DFT results

- SnCrO5 in I4mm, at 1.5 GPa: PET-OMat-S (machine-learned potential) V/N 17.2 Å3/atom
- LiScAs2O7 in C2: vdW-DF-C09 V/N 12.5 Å3/atom
- Pd2AuAg in C2/m: PET-OMat-S (machine-learned potential) V/N 16.5 Å3/atom
- CoPd in P-6m2: PBEsol V/N 12.8 Å3/atom
- InSbSeTe$_{2}$ in R3m, rhombohedral, -1.5% isotropic strain within the (0001) plane: PBE+D3(BJ) V/N 28.7 Å3/atom
- ordered Hf$_{0.25}$Ti$_{0.75}$O$_{2}$ in Immm, orthorhombic: MACE-MPA-0 (machine-learned potential) V/N 11.2 Å3/atom
- In4Se3S in P3m1: SevenNet-l3i5+D3(BJ) (machine-learned potential) V/N 29.0 Å3/atom
- InSn in P6$_{3}$/mmc, hexagonal, -1% isotropic strain within the (11$\bar{2}$0) plane: PBEsol V/N 28.0 Å3/atom